Computed values

crystal	symmetry	system	functional	remark	result
Ta4N5	I4/m	dissolved Pt, rich limits set by the pure elements or spontaneous vacancies, ignoring other compounds	optB86b-vdW on r2SCAN geometries	not checked against measurements	equilibrium activation energy of diffusion as an interstitial, from its most stable site (Ta-rich) 7.25 eV; equilibrium activation energy of diffusion as an interstitial, from its most stable site (N-rich) 5.86 eV
saddle point for F migration into the W(100) surface	-	fluorine coverage 1.2 nm⁻², connecting the most favorable sites on the surface and at most 2.15 Å beneath it	rev-vdW-DF2	-	largest displacement of a host atom 0.94 Å; strain energy of the host lattice 2.86 eV
CdSe	P63mc	Ca on Cd's site at the I2 stacking fault on (0001), charge 0	r2SCAN (VASP)	not checked against measurements	segregation energy (on the site nearest the fault plane, negative if bound) 0.035 eV; segregation energy (on the lowest site near the fault, negative if bound) 0.016 eV; change in the fault energy per 1% of sites (of the Cd sites, estimated for a dilute random solution) 0.8 mJ/m²
OH-terminated a-Al₂O₃, reconstructed, then dosed with HCl at 3.6 nm⁻²	-	recoil ejection of AlCl(OH2) from the surface, recoil group: whole AlCl(OH₂), direction: outward normal, Al-O bonds to surface: 3, depth of group's Al below highest atom: 1.47 Å, cell: 1.11 nm², temperature: 0 K	r2SCAN molecular dynamics	not checked against measurements; may be off, as the trajectory didn't conserve energy well; a learned potential made the glass	outward kinetic energy left to the AlCl(OH)2 once it has escaped (estimated after a recoil of 10.38 eV) 0.15 eV
zinc-blende GaP	F-43m	Ga on P's site, net spin 1 μB at charge -1 and 0 μB at charge -2	DD-r2SCAN	-	mass-weighted displacement ΔQ between the charge states (-1/-2) 2.10 amu^½ Å; largest displacement of an atom between the charge states (-1/-2) 0.10 Å
OH⁻ attack on an AlCl₂(H₂O)-PH₂ cluster representing AlP with Al–P bond rupture in aqueous medium	-	1 M etchant, +3 explicit H2O, hydrolytic cleavage	DLPNO-CCSD(T)/CBS//B3LYP-D4 plus ωB97M-V/SMD solvation	this method missed its lab check; the change with temperature is unreliable; a lower path may exist; the metal has fewer neighbors than in many solids, so may react far more easily than its film; the metal may hold too few waters; ωB97M-V's barriers on metals are below measured ones	log10 of the Eyring rate per bond in s⁻¹ (80 °C, 1 mol/L of etchant) 5.1
RhCl₃ on Si-terminated MnP-type RhSi(011) (cell axes b < a < c) pre-covered with 12.6 Si/nm²	-	simulation cell of 1.58 nm² in the surface plane	r2SCAN+rVV10//rev-vdW-DF2	the same calculation in rev-vdW-DF2 missed its lab check on clean surfaces; the surface itself rearranges; the layer rearranges into a higher form than its reference, and a lower one may exist; it may split as it lands; the search may have missed a lower arrangement of the layer	adsorption energy (negative if bound) -6.32 eV
amorphous InGaZnO_x (In/Ga/Zn molar ratio 5/1/3)	-	In atom (with a share of the trapped electrons; neighbours O at 2.08, 2.10, 2.13 and 2.30 Å; nearest metal In at 2.94 Å; 3.59 Å from the defect) at interstitial H (charge -1; as a hydroxyl; nearest metals Zn at 2.3 Å, Zn at 2.4 Å, In at 2.5 Å, Zn at 2.7 Å and Ga at 2.8 Å)	LAK ΔSCF on r2SCAN geometries	not checked against measurements; a learned potential made the glass; the structure isn't a minimum in HSE06; it may ionize in a larger cell; metals trap two of the electrons, and in HSE06 such forms are almost never as stable as charge +1; includes a lasting rearrangement of the glass; without the cell's charged background, about 0.2 eV higher per unit of positive charge	core-level In 3d binding-energy shift (relative to its element's mean in the defect-free film) -0.92 eV
Lu-doped monoclinic ZrO₂ (P21/c) with Lu on 6.25% of cation sites and charge-compensating vacancies on 1.56% of O sites	-	film constrained in plane to the (111) net of the polar phase, biaxially strained by +2%, own lowest-energy orientation, alloy modeled by one Zr₃₀Lu₂O₆₃ SQS	PBEsol	not checked against measurements	energy relative to the polar Pca21 film -14.7 meV per formula unit
layered hexagonal phase of GaN containing calcium at 8.33% and hafnium at 8.33% of the cation sites, constrained to stay flat	-	Ga₄₀Ca₄Hf₄N₄₈ SQS supercell, one configuration, coherent with wurtzite (0001) at +2% biaxial strain	LDA	not checked against measurements	energy relative to the wurtzite film 335.6 meV per formula unit
C (carbon)	Fd-3m	Te_{C}, charge state -1, 1 unpaired electron, off-center Te	r2SCAN + T-matrix	not checked against measurements; leaves out scattering by the defect's spin or reorientation	lowest resonant phonon-scattering frequency (sharp or broad, from the scattering phase shifts) 5.5 THz
ZnTe	F-43m	vacancy of Te next to a vacancy of Te, in its lowest form at each charge	HSE06	not checked against measurements	lowest principal value of the elastic dipole (positive if it expands the crystal) (charge 0) -10.1 eV; middle principal value of the elastic dipole (positive if it expands the crystal) (charge 0) -6.4 eV; highest principal value of the elastic dipole (positive if it expands the crystal) (charge 0) -2.6 eV
hydroxylated (101) face of α-cristobalite SiO₂ with 4.9 OH nm⁻² present as single silanols	-	band of the O-C stretch of CH3 bonded to O (mixed with the Si-O stretch of O bonded to C and Si; 3 modes per cell) at the reacting site after the step O-H* + Si(nPr)(OMe)3 → O-Si(OMe)3* + C3H8, lateral cell size 1.6 nm²	rev-vdW-DF2	the product may have lower forms	mean length of the stretching bonds 1.443 Å
4H-carborundum	-	(F_{C}–C_{Si}) defect complex, hexagonal (h) Si site and quasicubic (k) C site, spin moment 0 μB (q = +3) and 1 μB (q = +2), metastable at q = +3	DD-r2SCAN	-	transition level above valence band (+3/+2) 0.93 eV; transition level below conduction band (+3/+2) 2.58 eV
Mo-for-Cu substitution at the (112)[1-10] symmetric tilt grain boundary in the θ phase CuAl₂	-	areal solute density 1/0.83 nm⁻²	RPBE	not checked against measurements; the fracture surfaces are metastable	Rice-Wang change in the work of separation per solute atom (negative if embrittling) (solute left where the cleavage finds it) 0.89 eV
amorphous InGaZnO_x (In/Ga/Zn molar ratio 4/2/3)	-	In atom (bonded to 5 O; 2.91 Å from the defect) at interstitial H (charge +1; as a hydroxyl; nearest metals In at 2.6 Å, In at 2.7 Å, In at 2.8 Å, In at 2.9 Å and Ga at 3.1 Å)	r²SCAN	such values missed their lab check, which had only other elements; a learned potential made the glass	quadrupole coupling C_Q of ¹¹⁵In -127 MHz; field-gradient asymmetry η 0.62
HCOOH* → COOH* + H* on Cp-precovered Ru(0001) (1.9 Cp/nm²)	-	simulation cell of 1.59 nm² in the surface plane	harmonic transition-state theory on r2SCAN+rVV10//rev-vdW-DF2	the same calculation in rev-vdW-DF2 missed its lab check on clean surfaces' barriers; any barrier to entering the layer is left out	log10 of the reaction probability per collision from the gas (300 °C, if the layer doesn't block it) 0.0
diamond-cubic germanium	Fd-3m	(C_{Ge}–C_{Ge}) defect complex, M_tot = 1 μ_B at q = -1, M_tot = 0 μ_B at q = -2	HISS	the spin is unsure; the pair isn't bound at some charges; such values missed their lab check	relaxation energy (charge -1, from the geometry of charge -2) 0.17 eV; Huang Rhys factor (charge -1, from the geometry of charge -2) 7.2; effective phonon energy (charge -1, along the -1/-2 configuration coordinate) 23 meV; relaxation energy (charge -2, from the geometry of charge -1) 0.18 eV; Huang Rhys factor (charge -2, from the geometry of charge -1) 7.1; effective phonon energy (charge -2, along the -1/-2 configuration coordinate) 25 meV
gas-phase protolysis RuCp2 + CH3SH → Ru(CH3S)Cp + CpH	-	-	ωB97M-V//ωB97X-D3(BJ)	-	Eckart tunneling factor at the highest transition state (100 °C) 1; Eckart tunneling factor at the highest transition state (200 °C) 1; Eckart tunneling factor at the highest transition state (300 °C) 1; Eckart tunneling factor at the highest transition state (400 °C) 1
amorphous In2O3	-	reaction In-O + H2 → In-H + H-O of one molecule with one In-O bond, at one 2.23 Å bond picked as typical, with the attacked In bonded to 6 O, and the leaving O to 4 In at angles of 101°, 103° and 114° to the bond, with the molecule beside it, before it reacts	r2SCAN+rVV10	a learned potential made the glass; other bonds change too	Bader charge of the attacked In 1.96 e; Bader charge of the leaving O -1.24 e; Bader charge of the molecule's attacking H -0.02 e; Bader charge of the transferred H -0.01 e
the reaction (CH3)2NNH2* → N(CH3)2* + NH2* on Rh(111) precovered with 1.9 acac per nm²	-	1.57 nm² cell, acac: acetylacetonate	optB88-vdW//rev-vdW-DF2	the same calculation in rev-vdW-DF2 missed its lab check on clean surfaces' barriers; any barrier to entering the layer is left out	energy of the transition state relative to the gas-phase reactant -1.31 eV
amorphous indium gallium oxide with an atomic In:Ga ratio of 1:1	-	O atom (bonded to 2 In and 1 Ga; 3.33 Å from the defect) at an O vacancy (charge +2; the missing O was bonded to 1 In and 2 Ga; nearest metals Ga at 1.7 Å, Ga at 1.8 Å, In at 2.1 Å, Ga at 2.9 Å and Ga at 3.2 Å)	HSE06 on r2SCAN geometries	such values missed their lab check; a learned potential made the glass; includes a lasting rearrangement of the glass	quadrupole coupling C_Q of ¹⁷O 4.91 MHz
monoclinic gallium sesquioxide	-	(V_{O}–C_{O}) defect complex, 3-fold Ga-coordinated O site (mean distance 1.91 Å) and 4-fold Ga-coordinated O site (mean distance 2.01 Å), total magnetic moment 0 μB for q = 0 and 1 μB for q = -1	HISS	one charge is never the lowest (negative U); one vibration describes it poorly; from an extrapolated curve; such barriers missed their lab check, and real ones can be far lower	Marcus capture barrier (electron capture at charge 0) 0.24 eV
monoclinic HfO2	P21/c	N on O's site next to a vacancy of O, on the O site with 3 Hf neighbours at a mean 2.08 Å and the O site with 3 Hf neighbours at a mean 2.08 Å, net spin 1 μB at charge +2 and 0 μB at charge +1, in a metastable form at charge +1	HISS	one charge is never the lowest (negative U); the host also self-traps holes; such values missed their lab check	emission width at 0 K (hole capture at charge +1) 0.54 eV
2H-aluminium nitride	-	(Hᵢ–Y_{Al}) defect complex, charge -1, Cs symmetry, local vibrational mode: the 3rd highest of 3	r²SCAN	-	isotope shift of the harmonic wavenumber (D in place of the defect's H) -336.1 cm-1; harmonic H/D wavenumber ratio (D in place of the defect's H) 1.352
Sn(NMe2)4 adsorbed on Si(100)-(2×1), with one NH2 and one H on each dimer, and every NH2 on the same side of the row	-	not dissociated, surface concentration 0.85E14 cm-2	r2SCAN+rVV10	-	deformation energy of the surface 0.18 eV; deformation energy of the adsorbate 0.43 eV; interaction energy of the deformed adsorbate and surface -1.41 eV; nonlocal dispersion term of the adsorption energy -0.61 eV
zinc-blende GaAs	F-43m	Tc on Ga's site, net spin 1 μB at charge +1 and 0 μB at charge 0	r²SCAN	such values missed their lab check	emission width at 0 K (electron capture at charge +1) 0.09 eV
TaN	P-62m	dissolved Cr, rich limits set by the pure elements or spontaneous vacancies, ignoring other compounds	RPBE on r2SCAN geometries	the same calculation in r2SCAN missed its lab check; may not be converged with the cell's size; this route is in doubt	equilibrium activation energy of diffusion by Ta vacancies, from its most stable site (Ta-rich) 6.14 eV; equilibrium activation energy of diffusion by Ta vacancies, from its most stable site (N-rich) 4.17 eV
amorphous In-Ga-Zn oxide (In:Ga:Zn = 3:2:1)	-	In atom (with a share of the trapped electrons; neighbours O at 2.10, 2.20 and 2.21 Å; nearest metal Ga at 2.74 Å; 2.1 Å from the defect) at an O vacancy holding one H (charge -1; as H on metal; the missing O was bonded to 2 In and 2 Ga; nearest metals Ga at 1.6 Å, In at 2.1 Å, Ga at 2.2 Å, In at 2.8 Å and Zn at 3.4 Å)	r²SCAN	a learned potential made the glass; it may ionize in a larger cell; metals trap two of the electrons, and in HSE06 such forms are almost never as stable as charge +1	gain of s electrons in the atom's sphere (relative to the same atom without the defect) 0.20
perovskite BaTiO₃ with 4 K on the Ba site and 4 Nb on the Ti site in 8 formula units	-	SQS (one configuration), zero-stress relaxation, space group Cc	r2SCAN+rVV10	not checked against measurements	mean bond length of Ba 2.821 Å; shortest bond of Ba 2.740 Å; effective coordination number of Ba 11.9; largest displacement of Ba from its ideal site 0.09 Å; mean bond length of K 2.842 Å; shortest bond of K 2.744 Å
reaction of W(OH)₃Br₂ with H₂O to form W(OH)₄Br and HBr in the gas phase	-	-	PW6B95-D3(BJ)//ωB97X-D3(BJ)	the same calculation in ωB97M-V missed its lab check on activation energies; strong spin-orbit coupling is left out	transition-state enthalpy at 298 K (relative to the separated reactants, doublet path, step 2 of 2) -2.3 kJ/mol
interstitial H near the interface of SiO2 on GaN(1-100)	-	3.3 Å into the amorphous SiO2 from interface 1, bonded to 1 O at charge +1, bonded to 1 Si at charge -1, Fermi level at the VBM of GaN, against H2 molecules	HISS	one site in one model; not checked against measurements	formation energy (charge 0) 2.39 eV; formation energy (charge -1) 4.43 eV